Calculated properties

rev-vdW-DF2 gives Ta(NH2)(HI)I4* → Ta(NH2)I4* + HI* on TaN(10-11) (ε phase, N-term.) (remark: this method missed its lab check; further bonds break past the saddle) an activation barrier from the adsorbed reactant of 0.26 eV. DFT-r2SCAN predicts that a Ga atom (bonded to 4 O; 3.98 Å from the defect) at interstitial H (charge -1; as H on metal; nearest metals Zn at 1.6 Å, Ga at 1.8 Å, Ga at 2.4 Å, Ga at 2.8 Å and Ga at 2.9 Å) in amorphous In-Ga-Zn oxide (In:Ga:Zn = 1:4:1) (remark: such values missed their lab check; a learned potential made the glass; usually not the lowest form at this charge; includes a lasting rearrangement of the glass) has a quadrupole coupling C_Q of ⁷¹Ga of -6.8 MHz and a field-gradient asymmetry η of 0.47. r2SCAN+rVV10 gives the etch step Cl2(g) → Cl (held as an anion, near the surface but with no covalent bond to it) + Cl (on the site's own Si and its neighbour Si), with the surface's Si-Si parted (the first reaction of Cl2 near the Si-Ge back bond of (*Ge)(*Si)(*SiCl)SiCl; Ge in place of one of the site's Si neighbours) on Si(100)-(2×1), with one Cl on each dimer atom (1.18 nm² cell) (remark: its k-points omit Γ, so the gap may be too wide) a highest occupied level of the slab (before the step, relative to vacuum) of -6.18 eV and a lowest unoccupied level of the slab (before the step, relative to vacuum) of -4.68 eV. ωB97M-V/C-PCM//B3LYP-D4 gives Ge(OH)3–SiH3 + H2O (aqueous Ge–Si cleavage assisted by H3PO4, SiGe cluster model) (3 more waters included explicitly, 1 mol dm⁻³ etchant, proceeds directly with no adduct) (remark: this method missed its lab check; ωB97M-V's barriers for Ge and SiGe are far above those from measured etch rates) a Gibbs energy barrier at 25 °C (largest rise from the reactants or any minimum reached first) of 191.5 kJ/mol and a log10 of the Eyring rate per bond in s⁻¹ (25 °C, 1 mol/L of etchant) of -20.8. DFT-PBEsol gives the band of the torsion of CH3 bonded to three Ru (2 modes per cell) at the reacting site before the step AlMe2* → AlMe* + Me* (earlier: AlMe3 monomer dissociates at its bond to Me) on clean Ru(0001) (1.0 nm² supercell) (remark: not checked against measurements; one Me had left the Al atom beforehand, which the equation doesn't show; other bonds also changed, which the equation doesn't show) an infrared intensity (per cell, field normal to the surface) of 0.0 km/mol. DFT-HSE06 gives the complex formed by P at the Si position and Al at the Si position in zircon-type hafnium silicate (charge +1, spin 1/2, about Cs symmetry, nucleus: Al with 4 O at 1.70 to 1.81 Å, part of the defect, 1.81 Å from the atom with the most spin) a net spin on the atom (in its Voronoi cell) of -0.005 electrons, a net s spin on the atom (in its PAW sphere) of -0.003 electrons and a net p spin on the atom (in its PAW sphere) of -0.006 electrons. B3LYP-D4/C-PCM predicts that the intermediate in the aqueous cleavage of the Si-N bond of Si(CH3)(OH)2-NHSiH3 (a cluster model of SiCN) by H2F3⁻ (3 further explicit waters, etchant at 1 mol/L, associative path; at this point: adduct) has a Si-N distance (bond to the leaving group) of 2.091 Å, a Si-F distance (new bond) of 1.713 Å and an angle between the new bond and the bond to the leaving group of 173 degrees. transition-state theory with Eckart tunneling on ωB97M-V//ωB97X-D3(BJ) predicts that the gas-phase protolysis MoO2(acac)2 + HN(CH3)2 → MoO2(N(CH3)2)(acac) + Hacac (Hacac: acetylacetone (enol), acac: acetylacetonate) (remark: this method missed its lab check on rates) has a log10 of the reaction probability per collision (100 °C, high-pressure limit) of -7.8, a log10 of the reaction probability per collision (200 °C, high-pressure limit) of -7.5, a log10 of the reaction probability per collision (300 °C, high-pressure limit) of -7.2 and a log10 of the reaction probability per collision (400 °C, high-pressure limit) of -7.0.